Calculated properties

| compound | case | functional | remark | log10 of the first-order rate constant for reaction of the adsorbed species, in s⁻¹, at 250 °C |
|---|---|---|---|---|
| amorphous SiO2 with 4.1 OH per nm² | reaction [C4H10O2Si]H* + HfCl4 → [C4H10O2Si]HfCl3* + HCl at a full inhibitor layer of butyltrihydroxysilane (bound by Si(nBu)(OH)3 + H* → SiC4H11O2* + H2O; 2.8 per nm²), less one molecule per cell,, 1.45 nm² cell, gas at 10 Pa | transition-state theory on ωB97M-V//r²SCAN+rVV10 | not checked against measurements; one patch of a glass that a learned potential made; the slab has a lower form; with estimated vibrations | 5.7 |
| amorphous Si3N4 with 4.3×10¹⁴ cm⁻² NH2 and 4.3×10¹⁴ cm⁻² NH | reaction N-H* + Ru(tmm)(CO)3 → N-Ru(CO)3(tmm·H)* (Ru(tmm)(CO)3 = tricarbonyl(trimethylenemethane)ruthenium) at a full inhibitor layer of pivalic acid (bound by tBuCOOH + NH2* → C5H9O2* + NH3; 3.4 per nm²), less one molecule per cell,, 1.16 nm² cell, gas at 10 Pa | transition-state theory on HSE06-D3(BJ)//r²SCAN+rVV10 | not checked against measurements; from a constrained structure, not a true saddle; its edge-sharing tetrahedra may be unusually reactive; one patch of a glass that a learned potential made; the slab has a lower form; with estimated vibrations | -8.0 |